Calculated properties

Compound & Space group & Method & K0 [GPa] \\
\hline
Y3CuPbS7 & P63 & GGA-PBEsol & 62 \\
Mg2BeTe3 & Cc & MACE-MPA-0 (machine-learned potential) & 49 \\
SrHfP2 & R-3m & PET-MAD-S 1.6 (machine-learned potential) & 84 \\
Ir4PdPt3 & I4/mmm & PET-OMat-S (machine-learned potential) & 273 \\